Pd1 Rh1 (P-3m1); r²SCAN; lattice parameter a: 2.719 Å; unit-cell parameter c: 8.980 Å; ρ: 12.10 g/cm³; mean NN distance: 2.677 Å; shortest interatomic contact: 2.635 Å
Cu1 Ga1 La1 Mg1 (F-43m); r²SCAN; lattice parameter a: 6.995 Å
I1 La1 Pt1, atomically thin sheet; r²SCAN; lattice parameter a: 4.421 Å; vertical distance between the top and bottom atoms: 8.276 Å
Ba6 Ni5 O15 (R32), substitutional Al impurity at the Ni site (site 3 of 3), 1/5 substitution; r²SCAN; lattice parameter a: 9.981 Å; unit-cell parameter c: 12.66 Å; average distance from the dopant site to its 6 nearest neighbors: 1.899 Å; relative change in volume per atom: 0.385 %